DFT results

Calculations on the reaction [C4H9S]* + Hf(NMe2)4 → NMe2* + [C4H9S]Hf(NMe2)3 (Hf(NMe2)4 = tetrakis(dimethylamido)hafnium) at a full inhibitor layer of butanethiol (bound by BuSH → C4H9S* + H*; 0.8 per nm²) on clean a-HfO2 surface (10 Pa gas pressure, 1.19 nm² cell) with transition-state theory on r2SCAN+rVV10 (remark: not checked against measurements; no saddle was found; one patch of a glass that a learned potential made; the products lie above the transition state; with estimated vibrations) yield a log10 of the reactive uptake coefficient at 250 °C of -1.9. Calculations on the reaction [C5H7O2]* + Ru(EtCp)(NC4H4) → EtCp* + [C5H7O2]Ru(NC4H4)* (Ru(EtCp)(NC4H4) = (ethylcyclopentadienyl)(pyrrolyl)ruthenium) at a full inhibitor layer of acetylacetone (enol) (bound by Hacac → C5H7O2* + ½ H2; 3.4 per nm²) on bare TiN(100) surface (cell footprint 1.78 nm²) with r2SCAN+rVV10 (remark: not checked against measurements; from a constrained structure, not a true saddle; its electronic state is in doubt) yield an E_TS relative to the separated reactants of 6.27 eV and an activation barrier relative to the adsorbed state of 6.85 eV. Calculations on the reaction Si(nPr)(OMe)3 → Si(nPr)(OMe)2* + OMe* (with one of the surface's OH pulled off it and onto the Si; Si(nPr)(OMe)3 = trimethoxy(propyl)silane) on hydroxylated monoclinic ZrO2(-111), with 4.5 bridging OH per nm² (1.33 nm² cell) with HSE06-D3(BJ)//r2SCAN+rVV10 (remark: r2SCAN+rVV10 missed its lab check on barriers; a higher saddle may lie on the way) yield an E_TS relative to the separated reactants of -1.72 eV. With rev-vdW-DF2//r2SCAN+rVV10, we obtain for the reaction [C6H5N]H* + Hf(NMe2)4 → [C6H5N]Hf(NMe2)3* + HNMe2 (Hf(NMe2)4 = tetrakis(dimethylamido)hafnium) at a full inhibitor layer of aniline (bound by aniline + OH* → C6H6N* + H2O; 3.3 per nm²), less one molecule per cell, on hydroxylated hexagonal La2O3(0001), with 10.0 OH per nm² (1.20 nm² cell) (remark: not checked against measurements; the slab has a lower form; the surface has many forms, and lower ones may exist) an E_TS relative to the separated reactants of 0.49 eV, an activation barrier relative to the adsorbed state of 1.27 eV, an E(adsorbed products) − E(separated reactants) of 0.09 eV and a reaction energy from the separated reactants to the separated products of 0.05 eV. With r2SCAN+rVV10, we obtain for the reaction Mo(cht)(CO)2* + H2 → MoH(CO)2(cht·H)* on Cu2O(100) with 5.6 bridging OH per nm² (a model of copper's native oxide), carrying the product of Mo(cht)(CO)3 → Mo(cht)(CO)2* + CO (cell footprint 1.43 nm²) (remark: the reference surface relaxed to a lower form) a bond distance of the new H-C bond in the final state of 1.17 angstrom and a bond distance of the new Mo-H bond in the final state of 1.85 angstrom. With transition-state theory on optB88-vdW//r2SCAN+rVV10, we obtain for the reaction Hf(NMe2)4 → C8H23HfN4* + H* (by C-H scission, on the surface's metal atoms; Hf(NMe2)4 = tetrakis(dimethylamido)hafnium) at a full inhibitor layer of bis(dimethylamino)dimethylsilane (bound by SiMe2(NMe2)2 → SiC4H12N* + C2H6N*; 1.3 per nm²), less one molecule per cell, on bare cubic TaN(100), distorted (1.54 nm² cell, gas at 10 Pa) (remark: not checked against measurements; its electronic state is in doubt; the ideal slab's distortion is peculiar to this cell; with estimated vibrations) a log10 of the site-normalized net reaction rate in s⁻¹ at 150 °C, with competing channels neglected of 4.1, a log10 of the site-normalized net reaction rate in s⁻¹ at 250 °C, with competing channels neglected of 4.1 and a log10 of the site-normalized net reaction rate in s⁻¹ at 350 °C, with competing channels neglected of 4.0. With rev-vdW-DF2//r2SCAN+rVV10, we obtain for the reaction Cl* + HfCp(NMe2)3 → NMe2* + Hf(C5H5)Cl(NMe2)2 (HfCp(NMe2)3 = (cyclopentadienyl)tris(dimethylamido)hafnium) on Si(100)-(2×1), with one Cl on each dimer atom (1.18 nm² cell) (remark: r2SCAN+rVV10 missed its lab check on barriers; a lower path may exist) an E_TS relative to the separated reactants of 0.68 eV. With optB88-vdW//r2SCAN+rVV10, we obtain for the reaction Ru(tmm)(CO)3 → Ru(tmm)(CO)2* + CO (Ru(tmm)(CO)3 = tricarbonyl(trimethylenemethane)ruthenium) at a full inhibitor layer of (dimethylamino)trimethylsilane (bound by SiMe3(NMe2) → SiC4H12N* + CH3*; 0.9 per nm²) on bare amorphous Al2O3 (1.11 nm² cell) (remark: not checked against measurements; an unconfirmed saddle; one patch of a glass that a learned potential made) an E_TS relative to the separated reactants of 0.37 eV, an activation barrier relative to the adsorbed state of 1.47 eV and a ΔE_TS = E_TS(with inhibitor) − E_TS(without inhibitor), best site on each surface of 0.50 eV. Calculations on the reaction Ta(NtBu)(NMe2)3 → C10H26N4Ta* + H* (by C-H scission; Ta(NtBu)(NMe2)3 = (tert-butylimido)tris(dimethylamido)tantalum) at a full inhibitor layer of butanethiol (bound by BuSH → C4H9S* + ½ H2; 6.1 per nm²) on clean Cu(111) (10 Pa gas pressure, 1.48 nm² cell) with transition-state theory on r2SCAN+rVV10 (remark: not checked against measurements; a surface atom is drawn up, over an unknown barrier; from a constrained structure, not a true saddle; the final products' energy is unknown; with estimated vibrations) yield a log10 of the site-normalized net reaction rate in s⁻¹ at 150 °C, with competing channels neglected of -45.6, a log10 of the site-normalized net reaction rate in s⁻¹ at 250 °C, with competing channels neglected of -37.8 and a log10 of the site-normalized net reaction rate in s⁻¹ at 350 °C, with competing channels neglected of -32.5. Calculations on AlCl3 adsorbed on a full inhibitor layer of butanethiol (bound by BuSH → C4H9S* + ½ H2; 6.1 per nm²), less one molecule per cell, on clean W(110) (cell footprint 1.48 nm²) with transition-state theory on r2SCAN+rVV10 (remark: not checked against measurements; it binds more strongly between the inhibitors; the reference layer relaxed to a lower form; with estimated vibrations) yield an Arrhenius activation energy for molecular desorption (250 °C) of 0.41 eV, a log10 of the pre-exponential factor for molecular desorption in s⁻¹ at 250 °C of 16.1, a decadic logarithm of the molecular desorption rate constant in s⁻¹ at 150 °C of 11.1, a decadic logarithm of the molecular desorption rate constant in s⁻¹ at 250 °C of 12.1 and a decadic logarithm of the molecular desorption rate constant in s⁻¹ at 350 °C of 12.7. Calculations on the reaction Ru(dmbd)(CO)3 → C9H9O3Ru* + H* (by C-H scission; Ru(dmbd)(CO)3 = tricarbonyl(2,3-dimethylbutadiene)ruthenium) on bare W-terminated WC(0001) (cell footprint 0.88 nm²) with rev-vdW-DF2//r2SCAN+rVV10 (remark: not checked against measurements) yield a reaction energy before product desorption, relative to the separated reactants, with the surface annealed of -5.96 eV. Calculations on the reaction [C2H5O]* + HfI4 → I* + [C2H5O]HfI3 at a full inhibitor layer of ethanol (bound by EtOH → C2H5O* + ½ H2; 5.7 per nm²) on clean Ru(0001) (10 Pa gas pressure, 1.57 nm² cell) with transition-state theory on optB88-vdW//r2SCAN+rVV10 (remark: not checked against measurements; a lower path may exist; from a constrained structure, not a true saddle; the top may be a constrained point on the way into the layer; with estimated vibrations) yield a log10 of the first-order rate constant for reaction of the adsorbed species, in s⁻¹, at 250 °C of 1.6. With ωB97M-V//r2SCAN+rVV10, we obtain for the reaction GeCl4 → GeCl3* + Cl* on H-terminated Si0.5Ge0.5(100)-(2×1) (one H per dimer atom) (cell footprint 1.22 nm²) (remark: not checked against measurements; one random arrangement of the alloy; other bonds change too) an E(adsorbed products) − E(separated reactants) of -0.80 eV. Calculations on the reaction Ru(EtCp)(dmpd) → Ru(EtCp)* + dmpd* (Ru(EtCp)(dmpd) = (2,4-dimethylpentadienyl)(ethylcyclopentadienyl)ruthenium) on clean Pt(111) (10 Pa gas pressure, 1.07 nm² cell) with transition-state theory on rev-vdW-DF2//r2SCAN+rVV10 (remark: this method missed its lab check on sticking probabilities; a higher saddle may lie on the way; crowded by its periodic images; its electronic state is in doubt; the adsorbed molecule has a nearly broken bond; the saddle may be that of another motion; with estimated vibrations) yield a log10 of the first-order rate constant for reaction of the adsorbed species, in s⁻¹, at 250 °C of 1.1. Calculations on tetrakis(dimethylamido)hafnium adsorbed on a full inhibitor layer of pyridine (bound by pyridine → C5H4N* + H*; 2.0 per nm²), less one molecule per cell, on amorphous MoO3 with an OH density of 4.1 nm⁻², as a model of native Mo oxide (10 Pa gas pressure, 1.46 nm² cell) with transition-state theory on rev-vdW-DF2//r2SCAN+rVV10 (remark: not checked against measurements; one patch of a glass that a learned potential made; with estimated vibrations) yield a log10 of the equilibrium fractional coverage by the intact molecule at 250 °C, ignoring reactions of -7.2. Calculations on the reaction Ru(dmbd)(CO)3 → Ru(dmbd)(CO)2* + CO* (Ru(dmbd)(CO)3 = tricarbonyl(2,3-dimethylbutadiene)ruthenium) on bare TiC(100) surface (cell footprint 1.21 nm²) with optB88-vdW//r2SCAN+rVV10 (remark: not checked against measurements) yield an E(adsorbed products) − E(separated reactants) of -2.04 eV.